1. perovskite-phase SrZrO3 with 2 sodium substituted for strontium and 1 oxygen vacancy for every 8 formula units, most stable configuration found, stress-free, Pm symmetry: r2SCAN+rVV10 (remark: not checked against measurements) effective co-ordination number of sodium 4.9, max. Na displacement from ideal site 0.38 Å, average Zr–ligand bond length 2.081 Å, minimum bond length around Zr 1.950 Å, effective co-ordination number of zirconium 5.7, max. Zr displacement from ideal site 0.23 Å
2. perovskite BaZrO3 supercell of 8 formula units with 1 Ba replaced by Bi and another 1 by Na, most stable configuration found, stress-free, Pm symmetry: r2SCAN+rVV10 (remark: not checked against measurements) effective co-ordination number of sodium 7.3, max. Na displacement from ideal site 0.45 Å, average Bi–ligand bond length 2.348 Å, minimum bond length around Bi 2.309 Å, effective co-ordination number of bismuth 5, max. Bi displacement from ideal site 0.71 Å